First-principles data

Q: What does HSE06-D3(BJ)//r2SCAN+rVV10 with a CCSD(T) cluster correction give for the etch step (*O)3Si(OCH3) + HF(g) + HF(g) → (*O)2SiF(OCH3) + *OH + HF(g) (HF breaking the Si-O back bond, with a second HF as the proton's relay) on α-cristobalite SiO2(101) with 4.9 OCH3 per 100 Å² (1.63 nm² supercell) (remark: r2SCAN+rVV10 missed its lab check on barriers)?
A: The E_act (adsorbed reactants → TS) is 1.41 eV, the barrier height relative to the separated reactants is 0.59 eV and the reverse activation energy relative to the adsorbed products is 0.43 eV.